Computed values

Fe4Rh5Cu(101) in P4/mmm, No. 123, 8.8 Å film by r2SCAN+rVV10 → WF 4.13 eV
Ca2Pd3AuAs4 in P-4m2, No. 115, neutral vacancy on the As sublattice (site 3 of 3), 40-atom cell, from the pure elements by DFT (LDA) (remark: doubtful: it includes the strain energy of another functional's geometry) → formation enthalpy 2.44 eV
PbCdHg2Se4 in I-42m, No. 121 by DFT (LDA) (remark: doubtful: it includes the strain energy of another functional's geometry) → mixing energy relative to PbCd3Se4 and PbHg3Se4 in the I-42m structure 2.648 meV per atom
TiCoSi4 in R-3m, (11-20) surface, 9.0 Å film by DFT-HSE06 (remark: doubtful: it includes the strain energy of another functional's geometry) → surface formation energy 1.93 J m-2